- YLu7C3N (space group Cm): PET-MAD-S 1.6 (machine-learned potential) shear modulus (VRH average) 37.92 GPa, Young's modulus E in the Hill approximation 93.82 GPa, highest Γ-point phonon frequency of the simulation cell 498.9 cm⁻¹, alloy formation enthalpy from the R-3m parent compounds Y8C3N and Lu8C3N -2.361 meV per atom, ν_H 0.237, longitudinal acoustic velocity (polycrystalline average) 3.471 km/s
- ZrOsFeSn (space group P-43m, No. 215): PET-OMat-S (machine-learned potential) shear modulus (VRH average) 92.40 GPa, Young's modulus E in the Hill approximation 236.3 GPa, elastic stiffness c11 292.5 GPa, elastic stiffness c12 121.0 GPa, elastic stiffness c44 97.10 GPa, highest Γ-point phonon frequency of the simulation cell 254.8 cm⁻¹
- TiTa2NbC4 (space group P4/mmm, No. 123): PET-OMat-S (machine-learned potential) shear modulus (VRH average) 176.3 GPa, Young's modulus E in the Hill approximation 440.1 GPa, elastic stiffness c11 519.7 GPa, elastic stiffness c12 224.4 GPa, elastic stiffness c13 132.8 GPa, elastic stiffness c33 603.5 GPa
- Na2RaSnSe4 (space group I-42m): PBEsol shear modulus (VRH average) 10.06 GPa, Young's modulus E in the Hill approximation 26.93 GPa, elastic stiffness c11 54.65 GPa, elastic stiffness c12 19.89 GPa, elastic stiffness c13 16.05 GPa, elastic stiffness c33 39.62 GPa
- CaMnAsH (space group P4/nmm, No. 129): SevenNet-l3i5 (machine-learned potential) shear modulus (VRH average) 18.08 GPa, Young's modulus E in the Hill approximation 46.43 GPa, elastic stiffness c11 72.74 GPa, elastic stiffness c12 13.80 GPa, elastic stiffness c13 26.30 GPa, elastic stiffness c33 46.46 GPa
- orthogersdorffite (NiAsS): PET-OMat-S (machine-learned potential) shear modulus (VRH average) 60.86 GPa, Young's modulus E in the Hill approximation 153.7 GPa, ν_H 0.262, longitudinal acoustic velocity (polycrystalline average) 5.635 km/s, transverse acoustic velocity v_T in polycrystalline form 3.198 km/s, Θ_D (elastic) 425.4 K
- Sc2Ta5VRu8 (space group I4/mmm, No. 139): PET-OMat-S (machine-learned potential) shear modulus (VRH average) 78.34 GPa, Young's modulus E in the Hill approximation 209.8 GPa, highest Γ-point phonon frequency of the simulation cell 283.1 cm⁻¹, alloy formation enthalpy from the P4/mmm parent compounds ScV3Ru4 and ScTa3Ru4 -2.651 meV per atom, ν_H 0.339, longitudinal acoustic velocity (polycrystalline average) 5.131 km/s
- CsPS3 (space group Immm, No. 71): WC shear modulus (VRH average) 7.01 GPa
- Ag2Sn3SiAs6 (space group P1, No. 1): PET-MAD-S 1.6 (machine-learned potential) shear modulus (VRH average) 21.26 GPa, Young's modulus E in the Hill approximation 56.50 GPa, highest Γ-point phonon frequency of the simulation cell 370.4 cm⁻¹, alloy formation enthalpy from the Cc parent compounds AgSn2As3 and AgSi2As3 7.310 meV per atom, ν_H 0.329, longitudinal acoustic velocity (polycrystalline average) 3.894 km/s
- MgAgInSe2S (space group Cm, No. 8): PET-OMat-S (machine-learned potential) shear modulus (VRH average) 14.54 GPa, Young's modulus E in the Hill approximation 39.43 GPa, highest Γ-point phonon frequency of the simulation cell 299.3 cm⁻¹, alloy formation enthalpy from the Cm parent compounds MgAgInSe3 and MgAgInS3 12.71 meV per atom, ν_H 0.356, longitudinal acoustic velocity (polycrystalline average) 3.811 km/s
- LaCN2F (space group P21/m, No. 11): PET-MAD-S 1.6 (machine-learned potential) shear modulus (VRH average) 33.51 GPa, Young's modulus E in the Hill approximation 88.47 GPa, ν_H 0.320, longitudinal acoustic velocity (polycrystalline average) 5.106 km/s, transverse acoustic velocity v_T in polycrystalline form 2.626 km/s, Θ_D (elastic) 367.5 K
- TaPtGe (space group P21/m, No. 11): MACE-MPA-0 (machine-learned potential) shear modulus (VRH average) 50.17 GPa, Young's modulus E in the Hill approximation 135.8 GPa, ν_H 0.353, longitudinal acoustic velocity (polycrystalline average) 3.859 km/s, transverse acoustic velocity v_T in polycrystalline form 1.840 km/s, Θ_D (elastic) 240.8 K
- 2H-WTe2 (space group P63/mmc, No. 194): rVV10 shear modulus (VRH average) 29.01 GPa, Young's modulus E in the Hill approximation 70.36 GPa, elastic stiffness c11 121.5 GPa, elastic stiffness c12 25.96 GPa, elastic stiffness c13 14.17 GPa, elastic stiffness c33 50.95 GPa [lab value: WTe2 (Pmn21): Young's modulus 149.1 GPa (monolayer)]
- Y7In2Se3 (space group C2/m, No. 12): SevenNet-l3i5 (machine-learned potential) shear modulus (VRH average) 21.44 GPa, Young's modulus E in the Hill approximation 56.72 GPa, highest Γ-point phonon frequency of the simulation cell 190.2 cm⁻¹, ν_H 0.323, longitudinal acoustic velocity (polycrystalline average) 3.852 km/s, transverse acoustic velocity v_T in polycrystalline form 1.970 km/s
- Sr2InGa3O8 (space group R-3m, No. 166): HSE06 shear modulus (VRH average) 33.45 GPa, Young's modulus E in the Hill approximation 93.26 GPa, alloy formation enthalpy from the Fd-3m parent compounds SrIn2O4 and SrGa2O4 6.022 meV per atom, ν_H 0.394, longitudinal acoustic velocity (polycrystalline average) 5.802 km/s, transverse acoustic velocity v_T in polycrystalline form 2.426 km/s
- Nb3CAs (space group Cmcm, No. 63): PET-MAD-S 1.6 (machine-learned potential) shear modulus (VRH average) 81.50 GPa, Young's modulus E in the Hill approximation 212.8 GPa, ν_H 0.305, longitudinal acoustic velocity (polycrystalline average) 5.952 km/s, transverse acoustic velocity v_T in polycrystalline form 3.150 km/s, Θ_D (elastic) 427.1 K